Calculated properties

* monoclinic Mo4HgPb (C2/m), at 6 gigapascals: vdW-DF-C09 calculated bandgap 0.00 eV
* trigonal InScAl2N4 (P3m1), (10-10) in-plane biaxial strain of -1%: r²SCAN m_e* 0.30 m₀
* rhombohedral CuInC2O6 (R-3), (0001) in-plane biaxial strain of +1.5%: GGA-PBE calculated bandgap 0.24 eV
* TiWO5 (Pm): GGA-PBE (remark: doubtful: it includes the strain energy of another functional's geometry) enthalpy of formation -2.44 eV per atom
* monoclinic Nb8CN7 (C2/m), uniaxial strain ε = +0.5% along [100]: r²SCAN mean density of states in a window of roughly ±0.4 eV centred on E_F 0.267 states/eV per atom, strain energy 0.393 meV per atom, uniaxial stress (+ tensile, − compressive) 2.413 GPa
* CdZnSnO4 (Pmma): GGA-PBEsol calculated lowest direct bandgap 0.414 eV
* orthorhombic As4S4TeSe (Imm2): rev-vdW-DF2 atomic volume 26.9 A^3/atom
* tetragonal CaMgSi (P4/nmm): GGA-PBEsol density 2.242 g/cm3, average nearest-neighbor distance 2.856 Å, cell length a 4.342 Å, c-axis lattice parameter 7.266 Å, mean Ca-site bond distance (CN = 9) 3.228 Å
* tetragonal AlSi2TaO8 (I-4m2): GGA-PBEsol atomic volume 9.7 A^3/atom
* orthorhombic Mg3Se2S (Cmc21), (010) in-plane biaxial strain of +0.5%: PBE+D3(BJ) calculated bandgap 2.69 eV
* B2 CoAl (Pm-3m): r²SCAN (remark: without LO-TO splitting) highest phonon wavenumber at q = 0 (without LO–TO splitting) 348 cm-1
* monoclinic ZrGeO4 (P21/m), at 6 gigapascals: r²SCAN calculated lowest direct bandgap 4.457 eV
* tetragonal LaMnPb2 (I4/mmm): PW91 (remark: not the ground state) calculated bandgap 0.00 eV
* CaZrO3 (P4mm): revPBE (remark: doubtful: it includes the strain energy of another functional's geometry) enthalpy of formation -3.04 eV per atom; vs experiment: CaZrO3 (Pnma): formation enthalpy -1765.2 kJ/mol (298 K)
* orthorhombic InAl2N3 (Cmc21), uniaxial strain ε = +0.75% along [001]: r2SCAN+rVV10 m_e* 0.25 m₀
* CdZnW2O8 (P2), -1.5% uniaxial strain along [010]: HSE06@PBE calculated bandgap 4.74 eV